First-principles data

According to PET-OMat-S (machine-learned potential), InGaAlP3 [P3m1, no. 156] has an elastic stiffness coefficient c44 of 35.35 GPa, a polycrystalline Poisson's ratio ν (Hill average) of 0.263, a hardness (Vickers, empirical estimate) of 6.054 GPa, a v_L (polycrystal) of 5.785 km s⁻¹, a polycrystalline shear wave velocity of 3.282 km s⁻¹ and a Debye characteristic temperature from elastic data of 384.1 K.